Calculated properties

optB88-vdW predicts that Ru<sub>4</sub>Ge<sub>3</sub>Si (R3, #146) (-1% biaxial strain in the (11-20) plane) (remark: doubtful: the gap is so narrow that the bands may be crossed or inverted) has a computed band gap of 0.10 eV. RPBE gives Cd (Fm-3m) a density of states within about 0.2 eV of the Fermi level of 0.368 states/eV per atom, a shear modulus (Hill average) of 16.95 GPa, a Young's modulus (Hill average) of 46.31 GPa, an elastic constant C11 of 89.19 GPa, an elastic constant C12 of 42.11 GPa and an elastic constant C44 of 13.57 GPa. Measurements on Cd (hcp, P63/mmc) find a shear modulus of 25 GPa (300 K, approximate) and a Young's modulus of 51 GPa (polycrystal).